Calculated properties

When the (010) surface of Ga2AlP3 in Imm2 (11.7 Å film) is calculated with PET-OMat-S (machine-learned potential), the surface energy is 0.74 J/m².
We ran PBE on Sr4HfZr3O12 in P4/m (remark: doubtful: it includes the strain energy of another functional's geometry) and found that its energy of mixing from SrHfO3 and SrZrO3 in the I4/mcm structure is 0.456 meV/atom.
When a Hg_Ga center (site 1 of 2) in Ga2Al4PAs5 in P3m1 (12.5% Hg doping) is calculated with PBE (remark: doubtful: the moment doesn't fit the electron count, so bands are partly filled on this k-mesh), the net spin moment of the cell is 0.551 μB and the largest spin moment on one atom is 0.057 μB.
When a N_O center in CdO in P42/mnm (1 of 16 replaced) is calculated with PBE (remark: doubtful), the substitution energy is 4.53 eV.
When Ti2CO (11-20) in R-3m (9.0 Å thick film) is calculated with PBEsol+U, the density of states within about 0.2 eV of the Fermi level is 0.345 states/eV per atom.
We ran PET-OMat-S (machine-learned potential) on Ga3In2AsSb4 in Cm and found that its transverse speed of sound in a polycrystal is 2.130 km/s and its elastic Debye temperature is 224.1 K.
We ran LDA on a sheet of MgPbO2 in P4mm (2 layers) (remark: doubtful) and found that its electron affinity is 2.06 eV.
When a sheet of InS in P63/mmc (3 layers) is calculated with PBE+D3(BJ), the electron affinity is 4.77 eV.
When MgCdSn2O6 in Pmc21 is calculated with PBE, the volume is 12.1 Å³ per atom.
When a neutral Zr_Nb center in ZrNbN2 in P3m1 (36-atom supercell, referenced to the pure elements) is calculated with PET-OMat-S (machine-learned potential), the formation energy is -1.38 eV.
We ran LDA on Ge6SiC in P3m1 and found that its density of states within about 0.2 eV of the Fermi level is 0.068 states/eV per atom.
We ran PBEsol on a S_Se center (6-fold site) in a sheet of LiSbSe2 (1 of 16 replaced) and found that its lattice constant a is 3.959 Å, its height between the outermost atoms is 8.700 Å, its mean distance from the doped site to its 6 nearest neighbours is 2.696 Å and its change in area per atom is -0.189 %.
We ran PBEsol on In2Ga2SbAsBi2 in R3m and found that its density of states within about 0.4 eV of the Fermi level is 0.141 states/eV per atom and its energy of mixing from InGaSbBi and InGaAsBi in the R3m structure is 5.681 meV/atom.
We ran r2SCAN+SOC on P substituting for B in Mo3B2 in P4/mbm (1 in 12) and found that its density of states within about 0.4 eV of the Fermi level is 0.524 states/eV per atom.
We ran PBEsol on ScTaC2 (11-20) in R-3m (9.5 Å thick film) and found that its mean distance to the nearest neighbour is 2.129 Å, its distance between the film's outermost nuclei is 7.878 Å and its shortest distance between two atoms is 2.036 Å.
We ran revPBE+D3(BJ) on a sheet of As2Se3 in C2/m (1L nanosheet) and found that its hole mass (harmonic mean over directions) is 0.404 m_e.